Simulation summary

Within PBEsol ΔSCF on r²SCAN+rVV10 geometries, a surface Hf atom (bonded to 4 O, and to O of the adsorbate; 0.8 Å below the adsorbate-free surface's top heavy atom) beside reacted iPrOH (split into C3H7O (on Hf) and H (on O)) on pristine (001) facet of m-HfO2 (at a coverage of 0.95/nm²) (remark: its lab check passed, but had no case like this; the surface is metastable, as it has a lower form; its calibration, in a metal, may not carry over; other products may be lower; less sure for a transition metal in a compound) is found to have a Hf 4f7/2 binding energy (referenced to the vacuum level of the adsorbate-free surface, calibrated to one measured line) of 21.45 eV.